Computed values

r²SCAN-D4//ωB97X-D3(BJ) gives the gas-phase protolysis Rh(EtCp)(CO)2 + HI → RhI(CO)2 + EtCpH (EtCpH: 1-ethylcyclopentadiene) (remark: the same calculation in ωB97M-V missed its lab check on activation energies; the saddle lies below the separated products) a ΔH‡ (298 K, singlet path, vs. separated reactants) of 51.7 kJ/mol.